Calculated properties

[r2SCAN+rVV10] Cs2AgVSe4 in Ibam: net moment = 0.0 μB per atom
[HSE06] SnSe2 in P-3m1: net moment = 0.0 μB per atom
[r²SCAN] CaAl9Bi2Sb7Te in R3m: net moment = 0.0 μB per atom
[r²SCAN] Sc2AlTi4Ge2N10 in P-3m1: net moment = 0.0 μB per atom
[r2SCAN+rVV10] CaGe5(P2Se6)3 in Pc: net moment = 0.0 μB per atom
[r²SCAN] LiMgCuSn in F-43m: net moment = 0.0 μB per atom
[r2SCAN+rVV10] InAs in Pbam: net moment = 0.0 μB per atom
[GGA-PBEsol] GaNbO4 in I41md: net moment = 0.0 μB per atom
[r²SCAN] Tb4Ga2O9 in P21/c (remark: 4f moments left out): net moment = 0.0 μB per atom
[r2SCAN+rVV10] Y15Bi4Mg5AsSe15 in P4/mmm: net moment = 0.0 μB per atom
[r²SCAN] Ga4Al3Ge14P7 in Pmm2: net moment = 0.0 μB per atom
[r²SCAN] MoSBr in F-43m: net moment = 0.0 μB per atom